Formula & System & Method & Remark & Result \\
\hline
(110)-oriented Si with an otherwise H-saturated surface & reaction SiCl3* + H* → SiCl2* + HCl(g) (elimination from an adsorbed fragment; the group's Cl leaves with the other site's H, and its Si atom bonds to that site) at two bonded surface atoms (Si-SiCl3 and Si-H), 1.25 nm² cell & rev-vdW-DF2//r2SCAN+rVV10 & not checked against measurements & ΔE$_{rxn}$ (to separated products) 2.37 eV; reaction energy (to the adsorbed products, before desorption) 2.19 eV; desorption energy E$_{des}$ of the gaseous product 0.18 eV \\
the gas-phase reaction SnBr4 + HF → SnFBr3 + HBr & - & transition-state theory on ωB97M-V//PBE0-D3(BJ) & not checked against measurements; the barrier from the reactants' complex may be much higher & log10 of the effective first-order rate constant in s⁻¹ for 100 Pa of coreactant at 200 °C -4.8; log10 of the effective first-order rate constant in s⁻¹ for 100 Pa of coreactant at 300 °C -3.3; log10 of the effective first-order rate constant in s⁻¹ for 100 Pa of coreactant at 400 °C -2.3 \\
low-density a-InGaZnO$_{4}$ model with ρ = 5.24 g·cm⁻³ & Ga atom (bonded to 4 O; 1.99 Å from the defect) at an O vacancy (charge +2; the missing O was bonded to 1 In and 2 Ga; nearest metals Ga at 1.9 Å, Ga at 2.0 Å, In at 2.6 Å, In at 3.0 Å and Zn at 3.5 Å) & HSE06 on r2SCAN geometries & such values missed their lab check; a learned potential made the glass & ⁷¹Ga quadrupolar coupling constant C_Q 21.4 MHz \\
surface reaction SiHF$_{2}$* → SiHF* + F* on the Si-terminated MnP-type RhSi(011) surface (axes b < a < c) & - & harmonic transition-state theory on optB88-vdW//rev-vdW-DF2 & the same calculation in rev-vdW-DF2 missed its lab check on barriers & log10 of the rate constant of the forward reaction in s⁻¹ at 200 °C 10.3; log10 of the rate constant of the forward reaction in s⁻¹ at 300 °C 10.8; log10 of the rate constant of the forward reaction in s⁻¹ at 400 °C 11.1; log10 of the reverse rate coefficient in s⁻¹ per surface site at 300 °C, for unit coverages of the reacting species 8.7 \\
gaseous Mo(CO)3(PH3)⁺ & doublet, cation of: tricarbonyl(phosphine)molybdenum & ωB97X-D3(BJ) & - & zero point energy (ZPE) 1.430 eV \\
hydrogenated amorphous silicon carbonitride (SiCN:H) with 21% H (modelled as Si46N32C26H28) & reaction Si-C + H2O → Si-OH + H-C of one molecule with one Si-C bond, at one 1.92 Å bond picked for a low transition state, with the attacked Si bonded to 1 H, 1 N and 2 C, and the leaving C to 1 H and 3 Si at angles of 97°, 112° and 133° to the bond & PBE0-D3(BJ) on r2SCAN+rVV10 geometries & the same calculation in r2SCAN+rVV10 missed its lab check on reaction energies; the glass is a bond-switching model; this glass's gap and easiest reactions may be those of defects & Δ$_{r}$E relative to the infinitely separated molecule and glass, negative if exoergic -1.31 eV \\
F-43m GaAs host with germanium incorporated at 1.56% of the arsenic lattice positions (3.4×10²⁰ cm⁻³) & periodic array of neutral dopants, at the undoped r2SCAN lattice, no spin-orbit coupling & TASK on r2SCAN geometries & not checked against measurements & rms hole–defect scattering matrix element of the dopant multiplied by supercell volume Ω, for q = 0.48 Å⁻¹ at 0.20 eV from the valence band maximum 68 eV Å³ \\
amorphous In-Ga-Zn-O (In:Ga:Zn = 1:1:4) & Ga atom (bonded to 4 O; 2.97 Å from the defect) at an O vacancy (charge +2; the missing O was bonded to 2 Ga and 1 Zn; nearest metals Zn at 2.6 Å, Ga at 3.0 Å, Zn at 3.1 Å, Ga at 3.1 Å and In at 3.1 Å) & LAK on r2SCAN geometries & such values missed their lab check; a learned potential made the glass; includes a lasting rearrangement of the glass & ⁷¹Ga quadrupolar coupling constant C_Q 19.2 MHz \\
amorphous In-Ga-Zn-O (In:Ga:Zn = 4:1:1) & O atom (bonded to 1 In and 2 Zn; 3.40 Å from the defect) at an O vacancy (charge 0; the missing O was bonded to 2 In, 1 Ga and 1 Zn; nearest metals Ga at 1.3 Å, In at 2.0 Å, In at 2.4 Å, Zn at 2.5 Å and In at 3.5 Å) & DFT-r2SCAN & such values missed their lab check; a learned potential made the glass & nuclear quadrupole coupling constant C_Q of ¹⁷O -1.00 MHz; η$_{Q}$ 0.67 \\
decomposition of surface-bound RuOF to surface-bound RuO and F on Ru(0001) with 5.9 coadsorbed I atoms per nm² & 1.02 nm² cell & rev-vdW-DF2 & this method puts whole depositions too far uphill & ΔE$_{r}$ (each adsorbed species calculated separately) -0.33 eV \\
(0001)-oriented α-quartz (SiO$_{2}$) with surface fluorine at an areal density of 9.7 atoms/nm² & etch step (*O)SiF3 + HF(g) + HF(g) → *OH + HF(g) + SiF4(g) (HF breaking the last Si-O back bond, with a second HF as the proton's relay; once the site has reacted with 1 HF), 1.44 nm² cell & HSE06-D3(BJ)//r2SCAN+rVV10 with a ωB97M-V cluster correction & r2SCAN+rVV10 missed its lab check on barriers; a higher saddle may lie on the way; the saddle covers only a later part of the step; the saddle covers only part of the step & backward barrier from the surface-bound products 1.71 eV \\
the gas-phase dissociative electron attachment e⁻ + Sn(vinyl) → Sn + C2H3⁻ & - & ωB97M-V//ωB97X-D3(BJ) & not checked against measurements; an atom's spin-orbit lowering may be too small & reaction threshold energy from thermochemistry at 0 K 1.95 eV \\